## P2-sodium cobalt oxide
PBEsol results
lattice parameter along the a axis: 2.886 angstrom
c-axis length: 10.34 angstrom
density: 5.073 g/cm³
⟨d$_{NN}$⟩: 2.025 angstrom

## monoclinic Sr$_{3}$V$_{2}$O$_{8}$ (strontium orthovanadate) in C2, +0.8% (001) biaxial strain
PBEsol results
lattice parameter along the a axis: 9.758 angstrom
unit-cell edge length b: 5.621 angstrom
c-axis length: 7.396 angstrom
density: 4.489 g/cm³
⟨d$_{NN}$⟩: 1.882 angstrom
shortest V–neighbor distance in the first coordination shell: 1.696 angstrom